Simulation summary

At the HSE06 hybrid DFT level, an O vacancy near the interface of amorphous Al2O3 on ZnO(11-20) (4.2 Å into the amorphous Al2O3 from interface 1, at a site bonded to 3 Al) (remark: one site in one model; one charge is only metastable; this method missed its lab check) shows a +1/0 CTL relative to the ZnO VBM of 3.52 eV, a (+1/0) charge transition level below the CBM of ZnO of -0.99 eV, a trap energy ET − EV for the +1/0 transition, with respect to the a-Al2O3 valence band of 3.52 eV and a depth of the (+1/0) defect level below the conduction band edge of amorphous Al2O3 of 1.92 eV.